DFT results

r²SCAN gives MgCr₂Pt₈Cu [P4/mmm] an energy of formation of -0.41 eV per atom.

r²SCAN gives YZr₂N₃ [P4/nmm] an energy of formation of -1.92 eV per atom.

GGA-PBEsol predicts that ZnTa₂O₆ [R3] has an energy of formation of -2.55 eV per atom.

r²SCAN+rVV10 predicts that MgBe₄Te₅ [Cmc2₁] has an energy of formation of -0.54 eV per atom.

r²SCANh gives CsCa₈Ga₉Ta₂Si₆TeO₄₂ [P1] an energy of formation of -2.76 eV per atom.

r²SCAN gives Cr₂Be₃Si [P4₃32] (spin polarisation off) an energy of formation of -0.16 eV per atom.

r²SCAN predicts that CaCo₂B₂ [Fddd] has an energy of formation of -0.31 eV per atom.

r²SCAN gives Hf₃Zr₇TlC₉Sb [P3m1] an energy of formation of -0.94 eV per atom.